We ran r²SCAN+rVV10 on beta-GaS (space group P6₃/mmc, #194) (at 600 kelvin) and found that its grain-interior phonon thermal conductivity parallel to a at 100 nm grain size is 11 W/(m K), its single-grain lattice thermal conductivity κl (b axis, 100 nm grain) is 11 W/(m K) and its κL along c in a single 100 nm grain is 0.72 W/(m K).